Calculated properties

Crystal, Space group, Method, Remark, Result
Ga₄AlP₄As, Imm2, MACE-MPA-0 (machine-learned potential), -, formation energy -0.45 eV/atom
CaGa₂Bi₂O₇, R32, r²SCAN, doubtful, hole mass (harmonic mean over directions) 2.880 m_e
B11 TiAu, -, HSE06, without LO-TO splitting, highest zone-center phonon 304 cm-1
Al₇As₃Sb₄, R3m, PBEsol, without LO-TO splitting, highest zone-center phonon 363 cm-1